Simulation summary

When Fe$_{13}$Pt$_{3}$ [Amm2] is calculated with r2SCAN, the bulk modulus is 192 GPa.